Calculated properties

[r2SCAN, Reuss's bound at 300 K] BaLa₂ZnO₅ (I4/mcm, tetragonal): r2SCAN Reuss-averaged bulk modulus at 300 K = 111.8 GPa
[r2SCAN, Reuss's bound at 300 K] CoPt₃O₆ (Cmmm, orthorhombic): r2SCAN Reuss-averaged bulk modulus at 300 K = 213.2 GPa
[r2SCAN, Reuss's bound at 300 K] HfTa₃C₄ (Pm-3m, cubic): r2SCAN Reuss-averaged bulk modulus at 300 K = 305.9 GPa
[r2SCAN, Reuss's bound at 300 K] ThRh₅As₂ (Immm, orthorhombic): r2SCAN Reuss-averaged bulk modulus at 300 K = 185.3 GPa
[r2SCAN, Reuss's bound at 300 K] MgNiP (Pnma, orthorhombic): r2SCAN Reuss-averaged bulk modulus at 300 K = 119.1 GPa
[r2SCAN, Reuss's bound at 300 K] ordered Mg₀.₂₅Zn₀.₇₅Se (P-43m, cubic): r2SCAN Reuss-averaged bulk modulus at 300 K = 58.9 GPa
[r2SCAN, Reuss's bound at 300 K] ε-Lu₂S₃: r2SCAN Reuss-averaged bulk modulus at 300 K = 79.8 GPa
[r2SCAN, Reuss's bound at 300 K] Y₃Ni₄Ga₄ (I-43m, cubic): r2SCAN Reuss-averaged bulk modulus at 300 K = 105.1 GPa
[r2SCAN+rVV10, Reuss's bound at 300 K] Al₂GeTe (I-42d, tetragonal): r2SCAN Reuss-averaged bulk modulus at 300 K = 55.9 GPa
[r2SCAN, Reuss's bound at 300 K] Cu2ZnSnSe2S2 (Fmm2): r2SCAN Reuss-averaged bulk modulus at 300 K = 67.2 GPa
[r2SCAN, Reuss's bound at 300 K] La₂Ga₂Ge₃ (C2/m, monoclinic): r2SCAN Reuss-averaged bulk modulus at 300 K = 63.7 GPa
[r2SCAN, Reuss's bound at 300 K] ordered GaAs₀.₂₅P₀.₇₅ (P-43m, cubic): r2SCAN Reuss-averaged bulk modulus at 300 K = 81.6 GPa
[r2SCAN, Reuss's bound at 300 K] Sc₂ZnN (Cmcm, orthorhombic): r2SCAN Reuss-averaged bulk modulus at 300 K = 107.7 GPa
[r2SCAN, Reuss's bound at 300 K] LaNi₂P₂ (I4/mmm, tetragonal): r2SCAN Reuss-averaged bulk modulus at 300 K = 102.1 GPa
[r2SCAN, Reuss's bound at 300 K] Ni19Ge12 (C2): r2SCAN Reuss-averaged bulk modulus at 300 K = 162.6 GPa
[r2SCAN, Reuss's bound at 300 K] Co₇Ni₂ (Cmcm, orthorhombic): r2SCAN Reuss-averaged bulk modulus at 300 K = 208.6 GPa